Calculated properties

With r2SCAN+D3(BJ), we obtain for TaTiS (#129) a volume of 16.4 Å³ per atom.